* Ba2SrGa2 intermetallic (P-3m1): r²SCAN V/N 38.5 A^3/atom
* CsAgBi2O4 (C2/m): r2SCAN+rVV10 V/N 21.2 A^3/atom